Simulation summary

We ran r2SCAN on r2SCAN+rVV10 geometries on a surface W atom (bonded to H and 10 W; level with the adsorbate-free surface's top heavy atom; one of 2 alike) beside reacted Hf(NMe2)4 (split into C8H23HfN4 (on W) and H (on W)) on bare W(110) (coverage 0.88 per nm²) (remark: other products may be lower) and found that its net Bader charge of the tungsten atom in the ground state is 0.11 e, its Bader charge on W in the core-hole state, including the charge of the hole is -0.48 e and its highest minus lowest initial-state W 4f7/2 core-level shift (CLS) among like atoms is 0.05 eV.